First-principles data

gas-phase protolysis Cu(hfac)(cod) + CH3OH → Cu(CH3O)(cod) + Hhfac, Hhfac: hexafluoroacetylacetone (enol), cod: 1,5-cyclooctadiene, hfac: hexafluoroacetylacetonate
functional: collision-limit rate theory on ωB97M-V//ωB97X-D3(BJ)
remark: this method missed its lab check on rates; no saddle was found, and the real rate may be far lower
log10 of an upper bound on the reaction probability per collision (100 °C, high-pressure limit): -19.6
log10 of an upper bound on the reaction probability per collision (200 °C, high-pressure limit): -15.1
log10 of an upper bound on the reaction probability per collision (300 °C, high-pressure limit): -12.2
log10 of an upper bound on the reaction probability per collision (400 °C, high-pressure limit): -10.2

gas-phase reaction of the N,N'-dimethylacetamidinate complex Rh(Me-amd)(CO)2 with HBr to form RhBr(CO)2 and N,N'-dimethylacetamidine, HMe-amd: N,N'-dimethylacetamidine, Me-amd: N,N'-dimethylacetamidinate
functional: collision-limit rate theory on ωB97M-V//ωB97X-D3(BJ)
remark: this method missed its lab check on rates; no saddle was found, and the real rate may be far lower; the pair may be trapped as a complex
log10 of an upper bound on the reaction probability per collision (100 °C, high-pressure limit): -1.1
log10 of an upper bound on the reaction probability per collision (200 °C, high-pressure limit): -0.4
log10 of an upper bound on the reaction probability per collision (300 °C, high-pressure limit): -0.2
log10 of an upper bound on the reaction probability per collision (400 °C, high-pressure limit): -0.1

reaction of TiH2Cl2 with H2 to form TiH3Cl and HCl in the gas phase
functional: collision-limit rate theory on ωB97M-V//ωB97X-D3(BJ)
remark: this method missed its lab check on rates; no saddle was found, and the real rate may be far lower
log10 of an upper bound on the reaction probability per collision (100 °C, high-pressure limit): -26.1
log10 of an upper bound on the reaction probability per collision (200 °C, high-pressure limit): -20.5
log10 of an upper bound on the reaction probability per collision (300 °C, high-pressure limit): -16.9
log10 of an upper bound on the reaction probability per collision (400 °C, high-pressure limit): -14.3

gas-phase abstraction SiH(N(CH3)2)3 + Br → Si(N(CH3)2)3 + HBr
functional: collision-limit rate theory on ωB97M-V//ωB97X-D3(BJ)
remark: no saddle was found, and the real rate may be far lower
log10 of an upper bound on the reaction probability per collision (100 °C, high-pressure limit): -3.7
log10 of an upper bound on the reaction probability per collision (200 °C, high-pressure limit): -2.5
log10 of an upper bound on the reaction probability per collision (300 °C, high-pressure limit): -1.7
log10 of an upper bound on the reaction probability per collision (400 °C, high-pressure limit): -1.2